interstitial H in amorphous InGaZnO4 of low density (5.24 g/cm³), 168-atom sample no. 5
functional: HISS + transition-state theory with r2SCAN prefactors
remark: a learned potential made the glass; the activation energy is too high, to judge by measurements
diffusion activation energy of the defect (charge state +1, 100–400 °C): 1.19 eV
Arrhenius pre-exponential of the diffusivity as log10(D<sub>0</sub> in cm²/s), q = +1, T = 100–400 °C: -1.2

interstitial hydrogen in amorphous indium tin oxide (In:Sn = 5:1), model 6 (155 atoms/cell)
functional: HSE06 (relaxed in HSE06) + transition-state theory with r2SCAN prefactors
remark: a learned potential made the glass; the activation energy is too high, to judge by measurements on In-Ga-Zn oxides
diffusion activation energy of the defect (charge state +1, 100–400 °C): 1.17 eV
Arrhenius pre-exponential of the diffusivity as log10(D<sub>0</sub> in cm²/s), q = +1, T = 100–400 °C: -1.1

interstitial H in amorphous In-Ga-Zn oxide (In:Ga:Zn = 3:2:1), 174-atom sample no. 1
functional: r2SCAN + transition-state theory
remark: a learned potential made the glass; the activation energy is too high, to judge by measurements
diffusion activation energy of the defect (charge state +1, 100–400 °C): 1.01 eV
Arrhenius pre-exponential of the diffusivity as log10(D<sub>0</sub> in cm²/s), q = +1, T = 100–400 °C: -1.8

a-In-Si-Zn-O (In:Si:Zn = 3:1:2) containing an H_i defect, model 3 (145 atoms/cell)
functional: r2SCAN + transition-state theory
remark: a learned potential made the glass; the activation energy is too high, to judge by measurements on In-Ga-Zn oxides
diffusion activation energy of the defect (charge state +1, 100–400 °C): 1.20 eV
Arrhenius pre-exponential of the diffusivity as log10(D<sub>0</sub> in cm²/s), q = +1, T = 100–400 °C: -1.6

interstitial hydrogen in amorphous indium titanium oxide (In:Ti = 5:1), model 3 (155 atoms/cell)
functional: HSE06 + transition-state theory with r2SCAN prefactors
remark: a learned potential made the glass; the activation energy is too high, to judge by measurements on In-Ga-Zn oxides
diffusion activation energy of the defect (charge state +1, 100–400 °C): 1.28 eV
Arrhenius pre-exponential of the diffusivity as log10(D<sub>0</sub> in cm²/s), q = +1, T = 100–400 °C: -1.9

interstitial hydrogen in amorphous gallium zinc oxide (Ga:Zn = 1:2), model 6 (156 atoms/cell)
functional: DD-PBE0 + transition-state theory with r2SCAN prefactors
remark: a learned potential made the glass; the activation energy is too high, to judge by measurements
diffusion activation energy of the defect (charge state +1, 100–400 °C): 1.10 eV
Arrhenius pre-exponential of the diffusivity as log10(D<sub>0</sub> in cm²/s), q = +1, T = 100–400 °C: -1.2

interstitial H in amorphous In-Sn oxide (In:Sn = 9:1), 153-atom sample no. 6
functional: HSE06 + transition-state theory with r2SCAN prefactors
remark: a learned potential made the glass; the activation energy is too high, to judge by measurements on In-Ga-Zn oxides
diffusion activation energy of the defect (charge state +1, 100–400 °C): 1.42 eV
Arrhenius pre-exponential of the diffusivity as log10(D<sub>0</sub> in cm²/s), q = +1, T = 100–400 °C: -1.0

a-In-Ga-Zn-O (In:Ga:Zn = 2:2:1) containing an H_i defect, model 7 (168 atoms/cell)
functional: HSE06 (relaxed in HSE06) + transition-state theory with r2SCAN prefactors
remark: a learned potential made the glass; the activation energy is too high, to judge by measurements
diffusion activation energy of the defect (charge state +1, 100–400 °C): 1.02 eV
Arrhenius pre-exponential of the diffusivity as log10(D<sub>0</sub> in cm²/s), q = +1, T = 100–400 °C: -1.7